First-principles data

CaY5Rh6 (Immm)
functional: r²SCAN
bulk modulus: 109 GPa

InGa (P21/m)
functional: r²SCAN
bulk modulus: 49 GPa

B2PTa3 (#194)
functional: r²SCAN
bulk modulus: 240 GPa

Fe2Ni3Rh (#65)
functional: r²SCAN
bulk modulus: 205 GPa

Al5Pt4Y2 (#69)
functional: r²SCAN
bulk modulus: 136 GPa

Pd5SnTi (#123)
functional: r²SCAN
bulk modulus: 159 GPa

SrAgAl6 (P4/mmm)
functional: r²SCAN
bulk modulus: 66 GPa

Au2BiDy5 (#140)
functional: r²SCAN
bulk modulus: 67 GPa

V5W4Pd (P4/mmm)
functional: r²SCAN
bulk modulus: 236 GPa

Sn4SeS3 (Pm)
functional: r2SCAN+rVV10
bulk modulus: 32 GPa

Al3SiSr (#107)
functional: r²SCAN
bulk modulus: 61 GPa

InOSc3 (#74)
functional: r²SCAN
bulk modulus: 97 GPa

SrPt2Ga5 (Immm)
functional: r²SCAN
bulk modulus: 85 GPa

Au7Sn (#12)
functional: r²SCAN
bulk modulus: 133 GPa

Ba3Sb2S7 (C2/c)
functional: r2SCAN+rVV10
bulk modulus: 29 GPa

Bi2NbTi5 (#139)
functional: r²SCAN
bulk modulus: 114 GPa

SSb2 (#164)
functional: r2SCAN+rVV10
bulk modulus: 36 GPa

Cu2MoSe4 (#111)
functional: r2SCAN+rVV10
bulk modulus: 28 GPa

Ho3Os4Si13 (Pm-3n)
functional: r²SCAN
bulk modulus: 153 GPa

In4IrLa (#63)
functional: r²SCAN
bulk modulus: 80 GPa

CsHoTe3Zn (#63)
functional: r2SCAN+rVV10
bulk modulus: 24 GPa

Au6Ga3Sr2 (#167)
functional: r²SCAN
bulk modulus: 90 GPa

P4Sc3Zr (#65)
functional: r²SCAN
bulk modulus: 113 GPa

KScF4 (C2/m)
functional: r²SCAN
bulk modulus: 38 GPa